DFT results

the Sn2Bi2Te5(0001) surface in #164 was studied in r2SCAN+rVV10, where its surface energy equals 0.1 J m-2. the Zr6Hf3N(1 1 1) surface in #36 was studied in r²SCAN, where its surface energy equals 2.1 J m-2. the InGd3O(1 0 0) surface in #221 was studied in r²SCAN, where its surface energy equals 1.1 J m-2. Within r²SCAN, the ZnBeTa(1 0 1) surface in #74 is found to have a surface energy of 2.5 J m-2. Within r²SCAN, the SrLi2GeS4(1 0 1) surface in #121 is found to have a surface energy of 0.6 J m-2. Within r²SCAN, the Co4Fe5(3 1 0) surface in #139 is found to have a surface energy of 2.9 J m-2. The (101) surface of La2S3 in Pnma was studied in r²SCAN, where its surface energy equals 0.7 J m-2. Within r²SCAN, the ScPrS3(1 2 1) surface in #62 is found to have a surface energy of 0.7 J m-2. Within r2SCAN+rVV10, the clinopyroxene MgGeO3(1 1 0) surface in #15 is found to have a surface energy of 1.2 J m-2. the Sn2Cu2Ca(1 1 0) surface in #129 was studied in r²SCAN, where its surface energy equals 0.9 J m-2. Within r2SCAN+U, the (100) surface of V3BO6 in Pnma is found to have a surface energy of 1.4 J m-2. Within r2SCAN+rVV10, the Pd2Sr2Sb(1 1 0) surface in #15 is found to have a surface energy of 0.9 J m-2.